Computed values

amorphous oxide with a metal composition of In:Ga:Zn = 1:3:2, Ga atom (bonded to 4 O; 3.77 Å from the defect) at interstitial H (charge -1; as a hydroxyl; nearest metals Zn at 2.5 Å, In at 2.7 Å, Ga at 2.8 Å, In at 2.8 Å and In at 3.0 Å) | HSE06 on r2SCAN geometries (remark: such values missed their lab check; a learned potential made the glass; metals trap two of the electrons, and in HSE06 such forms are almost never as stable as charge +1; includes a lasting rearrangement of the glass) | quadrupole coupling C_Q of ⁷¹Ga -24.0 MHz
Rh(111) (clean surface), surface Rh atom (bonded to 9 Rh, and to Co of the adsorbate; level with the adsorbate-free surface's top heavy atom) beside the adsorbed product of the step CoCp(CO)2 → Co(C5H5)(CO)* + CO*, surface coverage 1.01 nm⁻² | r2SCAN on r2SCAN+rVV10 geometries (remark: the product may have lower forms) | Bader charge of Rh (ground state) -0.09 e | Bader charge of Rh (with the core hole, counting its charge) -0.21 e
Al1 N1 Ti2 in #194 | RPBE on r2SCAN geometries | formation energy -1.07 eV/atom
monoclinic HfO2 in P21/c, interstitial H, charge 0, spin 1/2, about C1 symmetry, nucleus: Hf with 7 O at 2.04 to 2.25 Å, 4.29 Å from the atom with the most spin | HSE06 hybrid DFT (remark: this charge is never the stable one; the isotropic part lacks core polarization) | isotropic ¹⁷⁷Hf hyperfine coupling a 15.3 MHz | axial ¹⁷⁷Hf hyperfine coupling b (A∥ = a + 2b) 1.10 MHz
gas-phase reaction HfEt4 + NH3 → HfEt3(NH2) + C2H6 | r2SCAN-D4//PBE0-D3(BJ) (remark: not checked against measurements) | reaction enthalpy at 298 K -125.8 kJ/mol
the reaction SiHI* → SiH* + I* on Si-terminated TaSi2(10-12) | harmonic transition-state theory on optB88-vdW//rev-vdW-DF2 (remark: the same calculation in rev-vdW-DF2 missed its lab check on barriers; the surface itself rearranges) | log10 of the backward rate constant in s⁻¹ (300 °C, per site at unit coverages) 3.8
InGaZnO4 in P2/m, Al on Zn's site next to a vacancy of In, Ga and Zn ordered in rows, charge -1, spin 1/2, on the In site with 6 O at a mean 2.19 Å, about Cs symmetry, nucleus: In with 6 O at 2.15 to 2.22 Å, 3.83 Å from the atom with the most spin | PBEsol on HSE06 geometries | quadrupole coupling eQVzz/h of ¹¹⁵In 143 MHz | net spin on the atom (in its Voronoi cell) 0.000 electrons
gaseous LaOBr, name: bromooxolanthanum | CCSD(T)//ωB97X-D3(BJ) (remark: not checked against measurements) | vertical ionization energy 9.25 eV | adiabatic ionization energy 9.21 eV | vertical electron affinity 1.02 eV | adiabatic electron affinity 1.07 eV | anion vertical detachment energy 1.13 eV
bond cleavage in MoOBr2* yielding MoOBr* and Br* on the Mo/N-terminated (001) facet of β-phase Mo2N | rev-vdW-DF2 (remark: this method missed its lab check) | activation barrier from the adsorbed reactant 0.34 eV
gas-phase reaction Li(iPr-amd) → Li + iPr-amd, iPr-amd: N,N'-diisopropylacetamidinato | a collision-limit estimate on PBE0-D3(BJ) (remark: not checked against measurements) | log10 of an upper bound on the high-pressure rate constant in s⁻¹ (200 °C) -21.9 | log10 of an upper bound on the high-pressure rate constant in s⁻¹ (300 °C) -15.2 | log10 of an upper bound on the high-pressure rate constant in s⁻¹ (400 °C) -10.4
the aqueous cleavage of the Ge-Ge bond of GeH(OH)2-GeH3 (a cluster model of germanium) by HF, 3 further explicit waters, etchant at 1 mol/L, associative path | PBE0-D3(BJ)/SMD//B3LYP-D4 (remark: this method missed its lab check; in ωB97M-V/SMD it lies below a neighboring minimum, so is no barrier from that side) | Gibbs energy of the first transition state relative to the separated reactants (Ge-F forms and 2 H transfers, 25 °C) 52.0 kJ/mol | Gibbs energy of the third transition state relative to the separated reactants (H transfer, 25 °C) 123.6 kJ/mol
one Sn atom in Nb(110) (substitutional site, top surface layer) | r2SCAN+rVV10 on rescaled rev-vdW-DF2 geometries (remark: the same calculation in rev-vdW-DF2 missed its lab check on pure metals) | substitution energy (Sn taken from solid α-Sn, Nb returned to solid Nb) -1.87 eV | segregation energy (from the like site 4.6 Å deep, negative if this site is favored) -0.92 eV
second intermediate in the aqueous cleavage of the Si-Si bond of Si(SiH3)2(OH)-SiH3 (a cluster model of silicon) by water (helped by NH3), 3 further explicit waters, etchant at 1 mol/L, associative path; at this point: with the bond broken and a new group on the center | ωB97M-V/SMD//B3LYP-D4 | intrinsic atomic orbital charge on the central Si 1.02 e | intrinsic atomic orbital charge on the leaving Si -0.24 e
amorphous oxide with a metal composition of In:Ga:Zn = 4:2:3, O atom (bonded to 1 In and 2 Ga; 3.28 Å from the defect) at an O vacancy (charge 0; the missing O was bonded to 2 In and 2 Ga; nearest metals Ga at 1.5 Å, Ga at 1.9 Å, In at 2.4 Å, In at 2.5 Å and Zn at 3.5 Å) | LAK on r2SCAN geometries (remark: such values missed their lab check; a learned potential made the glass; it may ionize in a larger cell) | quadrupole coupling C_Q of ¹⁷O 5.31 MHz
amorphous Al2O3/bixbyite In2O3(001) interface with one nearby In atom replaced by Cu, at a depth of 3.7 Å from interface 1 in bixbyite In2O3 | r2SCAN meta-GGA (remark: one site in one model; shallow levels aren't counted) | stable charge with the Fermi level at the VBM of bixbyite In2O3 0.00 e | stable charge with the Fermi level at the CBM of bixbyite In2O3 -1 e
zircon-type HfSiO4, zinc at the hafnium position, ground-state configuration in each charge state | HSE06 hybrid DFT (remark: not checked against measurements) | transition level above valence band (0/-2) 1.21 eV | pressure coefficient of the transition level's height above the valence band (0/-2) -1 meV/GPa | pressure coefficient of the transition level's depth below the conduction band (0/-2) 26 meV/GPa
pair of neutral He and Mo atoms in vacuum, lowest-lying state found, measured from the free-atom dissociation limit | scalar-relativistic MP2 (remark: not checked against measurements) | interaction energy (0.07 Å apart) 9956.1 eV | interaction energy (0.1 Å apart) 5812.7 eV | interaction energy (0.125 Å apart) 4023.0 eV | interaction energy (0.15 Å apart) 2914.6 eV | interaction energy (0.2 Å apart) 1698.6 eV | interaction energy (0.25 Å apart) 1101.6 eV
the gas-phase dissociation SiF(OH)⁻ → SiF + OH⁻ | ωB97M-V//ωB97X-D3(BJ) (remark: not checked against measurements; more diffuse functions might bind the anion more; the ion is at best metastable) | dissociation energy at 0 K 3.70 eV
3C-SiC in F-43m, W migration by the interstitial mechanism, path: the lowest for long-range travel, charge +1 | HSE06 hybrid DFT (remark: not checked against measurements) | lowest principal value of the saddle's elastic dipole less the ground state's orientation average (positive if it expands the crystal) -7.5 eV | middle principal value of the saddle's elastic dipole less the ground state's orientation average (positive if it expands the crystal) -5.5 eV | highest principal value of the saddle's elastic dipole less the ground state's orientation average (positive if it expands the crystal) 0.8 eV
column-ordered wurtzite AlN with dopants occupying complete c-axis columns (Mg on 25% and Zr on 25% of all cation sites), unstrained Al24Mg12Zr12N48 supercell | r2SCAN+rVV10 | static permittivity perpendicular to c (at fixed strain) 9.73 | static permittivity along c (at fixed strain) 16.89
gas-phase dissociative electron attachment e⁻ + Ta(NtBu)(OH)3 → Ta(OH)3⁻ + NtBu | ωB97M-V//ωB97X-D3(BJ) (remark: not checked against measurements) | thermochemical threshold energy at 0 K 5.85 eV
Ga1 N1, osmium at the gallium position, net magnetization 1 μB (q = +2), 0 μB (q = +1) | DD-r2SCAN (remark: such barriers missed their lab check, and real ones can be far lower) | classical capture barrier from the configuration-coordinate curves (electron capture at charge +2) 1.81 eV | Marcus capture barrier (electron capture at charge +2) 1.76 eV | Marcus capture barrier (hole capture at charge +1) 0.25 eV
Br/Si(100)-(2×1) (two Br per dimer, one on each atom), one impact of a neutral 15 eV Ar atom, incident along the normal, aimed at a point 0.1 Å from the highest atom, which is Br, on a line that passes 0.10 Å from Br 2.1 Å above the top and 0.70 Å from Si at the top, slab at 0 K, depths below the host's highest atom, negative above it | r2SCAN molecular dynamics (remark: one trajectory, not a mean) | depth of the projectile (at 66 fs) -4.59 Å
splitting of the Si-H bond of the SiGe model compound SiH(GeH3)F-H by the F⁻ anion in water, plus 3 explicit H2O, etchant conc. 1 M, proceeding associatively | DLPNO-CCSD(T)/CBS//B3LYP-D4 plus ωB97M-V/SMD solvation (remark: this method missed its lab check) | Gibbs energy barrier at 25 °C (largest rise from the reactants or any minimum reached first) 103.2 kJ/mol | log10 of the Eyring rate per bond in s⁻¹ (25 °C, 1 mol/L of etchant) -5.3